Within DFT-LDA, a tin-on-indium substitution (Sn_In) in InGa2AlO6 (R3) (1 in 4) is found to have a calculated largest E_g near the Fermi energy of 2.527 eV and a calculated gap between the highest occupied and lowest unoccupied levels of 0.000 eV.